Relaxed structures from a DFT study of interstitial N at the 1/2⟨110⟩ 60° dislocation in Au (Fm-3m)

They can include metastable forms and reference structures, such as a clean host or a free molecule. Learned potentials proposed many of the starting structures, and made any amorphous part.

The defect in the dipole's cell (Au630N), relaxed in PBEsol with the first 423 atoms held:
631
Lattice="43.9403 0 -0.7218 1.2405 28.2963 0.7132 0 0 8.6613" pbc="T T T"
Au 20.598 1.246 -0.286
Au 22.343 3.484 -0.265
Au 42.462 10.467 -0.264
Au 44.093 12.923 -0.321
Au 37.706 3.279 -0.156
Au 29.203 5.614 -0.243
Au 34.266 5.583 -0.192
Au 24.117 5.735 -0.234
Au 30.933 7.942 -0.177
Au 25.957 8.037 -0.189
Au 40.888 8.031 -0.162
Au 37.557 10.347 -0.157
Au 39.202 12.779 -0.186
Au 40.848 15.215 -0.201
Au 42.473 17.647 -0.219
Au 41.219 1.049 -0.068
Au 39.33 5.637 -0.109
Au 35.922 7.942 -0.146
Au 32.637 10.303 -0.128
Au 27.719 10.375 -0.126
Au 42.842 3.41 -0.025
Au 3.418 10.666 0.269
Au 1.867 8.208 0.388
Au 1.799 15.387 0.369
Au 20.11 27.293 0.397
Au 40.818 26.998 0.543
Au 42.774 22.468 0.58
Au 0.494 5.775 0.713
Au 44.384 24.811 0.692
Au 2.457 1.239 0.805
Au 4.097 3.591 0.917
Au 7.662 1.351 1.085
Au 18.012 1.334 1.193
Au 12.848 1.4 1.218
Au 19.751 3.582 1.217
Au 31.735 5.588 1.218
Au 26.666 5.664 1.198
Au 21.545 5.822 1.233
Au 5.761 5.899 1.224
Au 43.357 8.107 1.224
Au 40.011 10.398 1.245
Au 41.647 12.837 1.196
Au 43.294 15.285 1.17
Au 38.634 0.983 1.28
Au 9.334 3.659 1.262
Au 14.542 3.7 1.284
Au 36.798 5.597 1.295
Au 16.305 5.97 1.303
Au 33.429 7.931 1.283
Au 28.44 7.978 1.257
Au 38.409 7.977 1.301
Au 23.492 8.119 1.263
Au 18.646 8.322 1.307
Au 35.1 10.313 1.308
Au 25.274 10.454 1.323
Au 43.805 1.14 1.448
Au 40.27 3.332 1.357
Au 41.872 5.698 1.374
Au 11.007 5.981 1.366
Au 9.122 8.33 1.445
Au 13.89 8.419 1.369
Au 20.42 10.669 1.357
Au 15.572 10.831 1.417
Au 22.11 13.006 1.426
Au 10.721 10.801 1.496
Au 12.356 13.234 1.533
Au 17.24 13.196 1.471
Au 18.917 15.545 1.533
Au 4.005 22.616 1.545
Au 2.067 27.171 1.468
Au 5.866 10.718 1.619
Au 7.485 13.149 1.627
Au 9.132 15.587 1.625
Au 14.023 15.634 1.564
Au 10.79 18.008 1.618
Au 15.715 18.008 1.606
Au 7.477 20.34 1.625
Au 12.456 20.394 1.639
Au 9.081 22.722 1.625
Au 5.604 24.982 1.56
Au 7.237 27.334 1.633
Au 4.296 8.295 1.67
Au 4.246 15.476 1.737
Au 5.88 17.917 1.686
Au 2.531 20.204 1.712
Au 17.445 20.357 1.665
Au 14.144 22.739 1.703
Au 10.732 25.063 1.705
Au 0.971 10.565 1.813
Au 2.598 13.026 1.765
Au 0.98 17.745 1.847
Au 15.841 25.058 1.786
Au 12.407 27.382 1.825
Au 17.54 27.356 1.858
Au 41.772 24.726 1.986
Au 43.414 27.073 2.108
Au 1.488 3.501 2.22
Au 3.093 5.848 2.314
Au 5.052 1.319 2.366
Au 20.598 1.246 2.601
Au 10.262 1.38 2.627
Au 22.343 3.484 2.622
Au 6.723 3.623 2.591
Au 29.203 5.614 2.644
Au 42.462 10.467 2.623
Au 44.093 12.923 2.566
Au 44.024 20.101 2.555
Au 15.429 1.388 2.66
Au 37.706 3.279 2.731
Au 11.938 3.695 2.737
Au 17.148 3.66 2.698
Au 34.266 5.583 2.695
Au 24.117 5.735 2.653
Au 18.942 5.908 2.709
Au 30.933 7.942 2.711
Au 35.922 7.942 2.741
Au 25.957 8.037 2.698
Au 40.888 8.031 2.725
Au 21.054 8.219 2.725
Au 37.557 10.347 2.73
Au 39.202 12.779 2.701
Au 40.848 15.215 2.687
Au 42.473 17.647 2.668
Au 41.219 1.049 2.819
Au 39.33 5.637 2.779
Au 8.383 5.939 2.796
Au 13.651 5.997 2.784
Au 11.514 8.386 2.846
Au 16.263 8.397 2.781
Au 32.637 10.303 2.759
Au 27.719 10.375 2.761
Au 22.843 10.556 2.78
Au 17.998 10.77 2.828
Au 42.842 3.41 2.863
Au 13.146 10.839 2.897
Au 19.678 13.114 2.891
Au 14.798 13.238 2.943
Au 1.439 22.538 2.922
Au 3.031 24.902 2.941
Au 6.713 8.3 2.967
Au 8.297 10.752 2.992
Au 9.92 13.196 3.019
Au 11.576 15.624 3.033
Au 16.472 15.608 2.99
Au 18.173 17.963 3.049
Au 6.548 22.679 3.028
Au 4.653 27.264 2.984
Au 5.044 13.1 3.134
Au 6.69 15.538 3.118
Au 8.333 17.971 3.086
Au 13.252 18.023 3.052
Au 4.998 20.283 3.091
Au 9.963 20.378 3.069
Au 14.952 20.387 3.098
Au 11.613 22.74 3.112
Au 8.168 25.039 3.072
Au 3.418 10.666 3.156
Au 3.428 17.845 3.199
Au 16.676 22.719 3.165
Au 18.393 25.019 3.232
Au 13.289 25.069 3.204
Au 9.827 27.364 3.191
Au 1.867 8.208 3.275
Au 1.799 15.387 3.256
Au 20.11 27.293 3.284
Au 14.975 27.384 3.3
Au 40.818 26.998 3.43
Au 42.774 22.468 3.467
Au 0.494 5.775 3.6
Au 44.384 24.811 3.579
Au 2.457 1.239 3.692
Au 4.097 3.591 3.804
Au 7.662 1.351 3.972
Au 18.012 1.334 4.08
Au 12.848 1.4 4.105
Au 19.751 3.582 4.104
Au 9.334 3.659 4.149
Au 31.735 5.588 4.105
Au 26.666 5.664 4.085
Au 21.545 5.822 4.12
Au 5.761 5.899 4.111
Au 28.44 7.978 4.144
Au 43.357 8.107 4.111
Au 40.011 10.398 4.132
Au 41.647 12.837 4.083
Au 43.294 15.285 4.057
Au 38.634 0.983 4.167
Au 40.27 3.332 4.244
Au 14.542 3.7 4.171
Au 36.798 5.597 4.182
Au 16.305 5.97 4.191
Au 33.429 7.931 4.17
Au 38.409 7.977 4.188
Au 23.492 8.119 4.15
Au 18.646 8.322 4.194
Au 35.1 10.313 4.195
Au 25.274 10.454 4.21
Au 20.42 10.669 4.245
Au 43.805 1.14 4.335
Au 41.872 5.698 4.261
Au 11.007 5.981 4.253
Au 9.122 8.33 4.332
Au 13.89 8.419 4.257
Au 15.572 10.831 4.304
Au 22.11 13.006 4.313
Au 10.721 10.801 4.383
Au 12.356 13.234 4.42
Au 17.24 13.196 4.358
Au 18.917 15.545 4.42
Au 4.005 22.616 4.433
Au 5.604 24.982 4.447
Au 2.067 27.171 4.355
Au 5.866 10.718 4.506
Au 7.485 13.149 4.514
Au 9.132 15.587 4.512
Au 14.023 15.634 4.451
Au 10.79 18.008 4.505
Au 15.715 18.008 4.493
Au 7.477 20.34 4.512
Au 12.456 20.394 4.526
Au 9.081 22.722 4.512
Au 7.237 27.334 4.52
Au 4.296 8.295 4.557
Au 4.246 15.476 4.624
Au 5.88 17.917 4.573
Au 2.531 20.204 4.599
Au 17.445 20.357 4.552
Au 14.144 22.739 4.59
Au 10.732 25.063 4.592
Au 0.971 10.565 4.7
Au 2.598 13.026 4.652
Au 0.98 17.745 4.734
Au 15.841 25.058 4.673
Au 12.407 27.382 4.712
Au 17.54 27.356 4.746
Au 41.772 24.726 4.873
Au 43.414 27.073 4.996
Au 1.488 3.501 5.107
Au 3.093 5.848 5.201
Au 5.052 1.319 5.253
Au 44.024 20.101 5.442
Au 20.598 1.246 5.488
Au 10.262 1.38 5.514
Au 15.429 1.388 5.547
Au 22.343 3.484 5.51
Au 6.723 3.623 5.478
Au 29.203 5.614 5.531
Au 24.117 5.735 5.54
Au 42.462 10.467 5.51
Au 44.093 12.923 5.453
Au 37.706 3.279 5.618
Au 11.938 3.695 5.624
Au 17.148 3.66 5.586
Au 34.266 5.583 5.582
Au 18.942 5.908 5.596
Au 30.933 7.942 5.598
Au 35.922 7.942 5.628
Au 25.957 8.037 5.586
Au 40.888 8.031 5.612
Au 21.054 8.219 5.612
Au 32.637 10.303 5.647
Au 37.557 10.347 5.617
Au 27.719 10.375 5.648
Au 39.202 12.779 5.588
Au 40.848 15.215 5.574
Au 42.473 17.647 5.555
Au 41.219 1.049 5.706
Au 39.33 5.637 5.666
Au 8.383 5.94 5.683
Au 13.651 5.997 5.671
Au 11.514 8.386 5.733
Au 16.263 8.397 5.668
Au 22.843 10.556 5.667
Au 17.998 10.77 5.715
Au 42.842 3.41 5.75
Au 13.145 10.839 5.784
Au 19.678 13.114 5.778
Au 14.798 13.238 5.83
Au 1.439 22.538 5.809
Au 3.031 24.902 5.828
Au 6.713 8.3 5.855
Au 8.297 10.752 5.879
Au 9.92 13.196 5.906
Au 11.576 15.624 5.92
Au 16.472 15.608 5.877
Au 13.252 18.023 5.939
Au 18.173 17.963 5.936
Au 6.548 22.679 5.916
Au 4.653 27.264 5.871
Au 3.418 10.666 6.043
Au 5.044 13.1 6.021
Au 6.69 15.538 6.005
Au 8.333 17.971 5.973
Au 4.998 20.283 5.978
Au 9.963 20.378 5.956
Au 14.952 20.387 5.985
Au 11.613 22.74 5.999
Au 8.168 25.039 5.959
Au 1.799 15.387 6.143
Au 3.428 17.845 6.086
Au 16.676 22.719 6.052
Au 18.393 25.019 6.119
Au 13.289 25.069 6.091
Au 9.827 27.364 6.078
Au 1.867 8.208 6.162
Au 20.11 27.293 6.171
Au 14.975 27.384 6.187
Au 40.818 26.998 6.317
Au 42.774 22.468 6.354
Au 0.494 5.775 6.487
Au 44.384 24.811 6.466
Au 2.457 1.239 6.579
Au 4.097 3.591 6.692
Au 7.662 1.351 6.859
Au 43.294 15.285 6.944
Au 18.012 1.334 6.968
Au 12.848 1.4 6.992
Au 19.751 3.582 6.991
Au 9.334 3.659 7.037
Au 31.735 5.588 6.992
Au 26.666 5.664 6.973
Au 21.545 5.822 7.007
Au 5.761 5.899 6.998
Au 28.44 7.978 7.031
Au 23.492 8.119 7.038
Au 43.357 8.107 6.999
Au 40.011 10.398 7.019
Au 41.647 12.837 6.971
Au 38.634 0.983 7.053
Au 40.27 3.332 7.131
Au 14.542 3.7 7.058
Au 36.798 5.597 7.069
Au 41.872 5.698 7.149
Au 11.007 5.981 7.14
Au 16.305 5.97 7.078
Au 33.429 7.931 7.057
Au 38.409 7.977 7.075
Au 18.646 8.322 7.081
Au 13.89 8.419 7.144
Au 35.1 10.313 7.083
Au 25.274 10.454 7.098
Au 20.42 10.669 7.131
Au 43.805 1.14 7.223
Au 9.122 8.33 7.219
Au 15.572 10.831 7.191
Au 22.11 13.006 7.2
Au 17.24 13.196 7.245
Au 2.067 27.171 7.242
Au 10.721 10.801 7.27
Au 12.356 13.234 7.307
Au 18.917 15.545 7.307
Au 14.023 15.634 7.338
Au 4.005 22.616 7.32
Au 5.604 24.982 7.334
Au 4.296 8.295 7.444
Au 5.866 10.718 7.393
Au 7.485 13.149 7.402
Au 9.132 15.587 7.399
Au 10.79 18.008 7.392
Au 15.715 18.008 7.38
Au 7.477 20.34 7.399
Au 12.456 20.394 7.413
Au 17.445 20.357 7.439
Au 9.081 22.722 7.399
Au 7.237 27.334 7.407
Au 2.598 13.026 7.539
Au 4.246 15.476 7.511
Au 5.88 17.917 7.461
Au 2.531 20.204 7.486
Au 14.144 22.739 7.477
Au 10.732 25.063 7.479
Au 0.971 10.565 7.586
Au 0.98 17.745 7.621
Au 15.841 25.058 7.56
Au 12.407 27.382 7.599
Au 17.54 27.356 7.633
Au 41.772 24.726 7.76
Au 43.414 27.073 7.883
Au 1.488 3.502 7.994
Au 5.052 1.319 8.14
Au 3.093 5.848 8.088
Au 44.024 20.101 8.33
Au 10.262 1.38 8.401
Au 15.429 1.388 8.434
Au 6.723 3.623 8.365
Au 11.938 3.695 8.511
Au 17.148 3.66 8.472
Au 18.942 5.908 8.483
Au 21.054 8.219 8.499
Au 8.383 5.939 8.569
Au 13.651 5.997 8.558
Au 11.514 8.386 8.62
Au 16.263 8.397 8.555
Au 22.843 10.556 8.554
Au 17.998 10.77 8.602
Au 6.713 8.3 8.741
Au 13.146 10.839 8.671
Au 19.678 13.114 8.665
Au 14.798 13.238 8.717
Au 1.439 22.538 8.695
Au 3.031 24.902 8.715
Au 8.297 10.752 8.766
Au 9.92 13.196 8.793
Au 11.576 15.624 8.807
Au 16.472 15.608 8.764
Au 13.252 18.023 8.826
Au 18.173 17.963 8.823
Au 9.963 20.378 8.843
Au 6.548 22.679 8.802
Au 8.168 25.039 8.846
Au 4.653 27.264 8.757
Au 5.044 13.1 8.908
Au 6.69 15.538 8.892
Au 8.333 17.971 8.86
Au 4.998 20.283 8.865
Au 14.952 20.387 8.872
Au 11.613 22.74 8.886
Au 16.676 22.719 8.939
Au 3.428 17.845 8.973
Au 18.393 25.019 9.006
Au 13.289 25.069 8.977
Au 9.827 27.364 8.965
Au 14.975 27.384 9.074
Au 30.896 0.932 -0.38
Au 25.762 1.067 -0.357
Au 36.044 0.964 -0.275
Au 27.492 3.318 -0.309
Au 32.586 3.254 -0.285
Au 29.414 12.71 -0.067
Au 34.32 12.689 -0.105
Au 35.979 15.119 -0.092
Au 37.606 17.564 -0.067
Au 24.538 12.898 -0.036
Au 31.097 15.049 -0.02
Au 26.216 15.239 0.034
Au 32.766 17.431 0.021
Au 39.195 20.016 -0.038
Au 21.356 15.451 0.074
Au 27.912 17.553 0.093
Au 23.062 17.789 0.141
Au 29.664 19.721 0.136
Au 34.409 19.923 0.072
Au 32.458 22.293 0.131
Au 37.526 22.385 0.122
Au 24.849 20.13 0.198
Au 19.928 20.294 0.222
N 30.408 21.701 0.19
Au 26.827 22.457 0.233
Au 33.973 24.645 0.187
Au 21.732 22.599 0.272
Au 28.665 24.71 0.25
Au 39.159 24.705 0.322
Au 23.501 24.869 0.309
Au 30.443 26.913 0.263
Au 35.616 26.952 0.295
Au 25.254 27.121 0.334
Au 33.463 0.941 1.094
Au 28.345 0.974 1.064
Au 23.178 1.158 1.12
Au 30.042 3.27 1.136
Au 24.923 3.401 1.148
Au 35.142 3.26 1.213
Au 30.174 10.314 1.317
Au 36.763 12.731 1.304
Au 38.412 15.167 1.302
Au 40.032 17.598 1.312
Au 41.602 20.022 1.273
Au 31.868 12.672 1.362
Au 26.969 12.792 1.392
Au 33.545 15.063 1.393
Au 35.186 17.514 1.424
Au 28.647 15.112 1.455
Au 23.786 15.344 1.499
Au 30.345 17.403 1.53
Au 36.794 19.987 1.476
Au 25.489 17.686 1.563
Au 20.623 17.883 1.598
Au 32.058 19.803 1.574
Au 27.268 20.046 1.615
Au 34.944 22.349 1.564
Au 31.346 24.604 1.643
Au 22.397 20.214 1.657
Au 40.12 22.421 1.681
Au 24.274 22.522 1.696
Au 19.201 22.669 1.724
Au 36.564 24.679 1.665
Au 26.073 24.792 1.724
Au 33.025 26.916 1.702
Au 27.843 27.038 1.737
Au 29.395 22.473 1.815
Au 20.94 24.951 1.776
Au 38.213 26.98 1.834
Au 22.677 27.209 1.811
Au 30.903 0.933 2.507
Au 25.761 1.077 2.525
Au 36.039 0.958 2.614
Au 27.494 3.319 2.579
Au 32.588 3.254 2.603
Au 29.414 12.711 2.825
Au 34.322 12.689 2.782
Au 35.981 15.121 2.793
Au 37.608 17.565 2.819
Au 24.539 12.897 2.852
Au 31.1 15.046 2.878
Au 26.217 15.24 2.921
Au 32.776 17.437 2.923
Au 39.192 20.02 2.851
Au 21.355 15.451 2.962
Au 27.907 17.582 2.979
Au 23.061 17.787 3.028
Au 29.65 19.933 3.026
Au 34.408 19.937 2.962
Au 32.251 22.312 3.029
Au 37.512 22.385 3.012
Au 24.844 20.127 3.084
Au 19.926 20.293 3.109
Au 26.826 22.458 3.126
Au 33.937 24.622 3.074
Au 21.73 22.597 3.158
Au 39.152 24.705 3.211
Au 28.644 24.751 3.167
Au 23.497 24.87 3.193
Au 30.444 26.932 3.15
Au 35.602 26.941 3.184
Au 25.25 27.129 3.217
Au 33.46 0.936 3.981
Au 28.348 0.977 3.954
Au 23.179 1.157 4.009
Au 30.043 3.27 4.023
Au 24.924 3.399 4.037
Au 35.142 3.259 4.1
Au 30.174 10.316 4.205
Au 36.764 12.731 4.191
Au 38.412 15.168 4.19
Au 40.032 17.599 4.199
Au 41.603 20.023 4.159
Au 31.87 12.675 4.252
Au 26.971 12.8 4.28
Au 28.651 15.144 4.339
Au 33.551 15.065 4.28
Au 35.197 17.515 4.311
Au 23.788 15.344 4.386
Au 30.333 17.494 4.386
Au 32.022 19.893 4.431
Au 36.791 19.988 4.363
Au 34.89 22.343 4.441
Au 25.487 17.687 4.45
Au 20.623 17.882 4.486
Au 27.265 20.043 4.504
Au 22.393 20.212 4.544
Au 29.488 22.385 4.538
Au 31.302 24.6 4.526
Au 40.112 22.42 4.564
Au 24.267 22.521 4.58
Au 19.201 22.669 4.612
Au 36.537 24.667 4.55
Au 26.046 24.805 4.609
Au 33.011 26.906 4.591
Au 27.827 27.066 4.625
Au 20.942 24.95 4.663
Au 38.203 26.973 4.721
Au 22.678 27.209 4.699
Au 30.899 0.932 5.396
Au 25.762 1.07 5.421
Au 36.038 0.956 5.499
Au 27.493 3.318 5.466
Au 32.586 3.254 5.49
Au 29.414 12.719 5.707
Au 34.322 12.689 5.669
Au 24.539 12.897 5.739
Au 31.097 15.065 5.748
Au 35.982 15.12 5.683
Au 37.609 17.565 5.709
Au 39.193 20.019 5.736
Au 26.217 15.241 5.807
Au 21.356 15.45 5.849
Au 32.776 17.445 5.78
Au 34.412 19.933 5.838
Au 27.906 17.584 5.865
Au 23.061 17.789 5.916
Au 29.655 19.935 5.918
Au 32.218 22.303 5.905
Au 37.508 22.383 5.895
Au 24.843 20.128 5.97
Au 19.926 20.293 5.996
Au 26.8 22.46 5.983
Au 21.732 22.597 6.045
Au 33.921 24.612 5.96
Au 28.63 24.761 5.991
Au 30.442 26.925 6.041
Au 39.153 24.701 6.094
Au 23.496 24.87 6.086
Au 35.595 26.936 6.07
Au 25.25 27.125 6.113
Au 28.345 0.972 6.841
Au 33.456 0.936 6.867
Au 23.179 1.157 6.897
Au 30.041 3.27 6.911
Au 24.924 3.399 6.924
Au 35.14 3.259 6.986
Au 41.602 20.021 7.045
Au 30.174 10.318 7.09
Au 31.868 12.679 7.134
Au 36.763 12.73 7.078
Au 38.412 15.166 7.077
Au 40.032 17.598 7.087
Au 26.969 12.795 7.166
Au 28.647 15.124 7.223
Au 33.545 15.066 7.165
Au 30.346 17.428 7.245
Au 35.186 17.514 7.199
Au 23.787 15.345 7.272
Au 25.49 17.689 7.338
Au 32.065 19.809 7.283
Au 36.794 19.986 7.252
Au 34.93 22.343 7.315
Au 29.335 22.463 7.268
Au 20.623 17.883 7.373
Au 27.267 20.051 7.39
Au 22.397 20.214 7.431
Au 31.324 24.582 7.414
Au 36.56 24.674 7.433
Au 40.122 22.419 7.453
Au 24.269 22.522 7.471
Au 19.202 22.669 7.498
Au 26.069 24.79 7.499
Au 33.011 26.905 7.478
Au 27.841 27.037 7.522
Au 20.94 24.95 7.551
Au 38.211 26.978 7.605
Au 22.676 27.209 7.587
